surface reaction Ru(C2H5)* + O* ⟶ Ru(C2H4)* + OH* on the Ru(10-11) slab / harmonic transition-state theory on rev-vdW-DF2 (remark: this method missed its lab check on barriers) / log10 of the forward rate constant in site⁻¹ s⁻¹ at 200 °C and unit coverages 3.0 / log10 of the forward rate constant in site⁻¹ s⁻¹ at 300 °C and unit coverages 4.6 / log10 of the forward rate constant in site⁻¹ s⁻¹ at 400 °C and unit coverages 5.7 / log10(k_rev/s⁻¹) at 300 °C, per site at unit coverages 7.3
the reaction HF* + O* → OH* + F* on Mo(110) / harmonic transition-state theory on optB88-vdW//rev-vdW-DF2 (remark: the same calculation in rev-vdW-DF2 missed its lab check on barriers) / log10 of the forward rate constant in site⁻¹ s⁻¹ at 200 °C and unit coverages 12.5 / log10 of the forward rate constant in site⁻¹ s⁻¹ at 300 °C and unit coverages 12.3 / log10 of the forward rate constant in site⁻¹ s⁻¹ at 400 °C and unit coverages 12.2 / log10(k_rev/s⁻¹) at 300 °C, per site at unit coverages 8.6